We ran LAK on r2SCAN geometries on a Zn atom (bonded to 4 O at 1.91 to 1.99 Å) in InGaZnO4 in the amorphous phase (melt-quench model no. 1, without defects) (remark: such values missed their lab check; a learned potential made the glass) and found that its ⁶⁷Zn quadrupolar coupling constant C_Q is 22.3 MHz.